1. full-Heusler MnCo$_{2}$Si, point defect $\mathrm{Nb_{Si}}$, substitution level 1/8: DFT-PBEsol ΔE$_{sub}$ 2.2 eV
2. Al$_{2}$O$_{3}$ (aluminum oxide) (Pbcn), point defect $\mathrm{P_{Al}}$, substitution level 1/16: DFT-HSE06 calculated widest band gap in the vicinity of the Fermi level 5.085 eV, calculated energy of the lowest unoccupied state relative to the highest occupied state 5.085 eV [measured: undoped Al2O3 (phase not stated): band gap = 9.1 eV (single crystal, from linear temperature dependence to 0 K, VUV reflectance)]
3. Ta-Co-Al compound Ta$_{2}$CoAl$_{3}$ (R$\bar{3}$m), neutral point defect $\mathrm{Al_{Ta}}$, supercell of 24 atoms: HISS+SOC (remark: doubtful: the run may have ended in a false, metastable or unconverged electronic or spin state) density of electronic states g(E) within roughly 0.4 eV on either side of the Fermi level 0.332 states/eV per atom
4. Mn6Ge2P (P-62m), (10-10) surface, 21.9 Å film: DFT-HSE06 (remark: doubtful: it includes the strain energy of another functional's geometry) surface energy 1.2 J/m^2